Calculated properties

| Compound | Space group | Case | Method | Electron affinity [eV] |
|---|---|---|---|---|
| Sr2TiPtO6 | I4/m | (1 0 0) face, 8.2 Å film | r2SCAN meta-GGA | 5.30 |
| PdN2O6 | - | 2D sheet | PBEsol+SOC | 5.46 |
| HgZn2Se2Te | P3m1 | (11-20) surface, 8.4 Å film | MS0 | 4.15 |
| YAgSe2 | P-421m | (100) surface, 9.9 Å film | r2SCAN+rVV10 | 4.38 |